Computed values

La₄Bi₂AsSe (P2/m); r2SCAN+rVV10; selenium 4p density of states at the Fermi energy per eV per selenium atom: 0.039
TiV₅W₄ (P4/mmm); DFT (r2SCAN); DOS(EF): 0.98 per eV per atom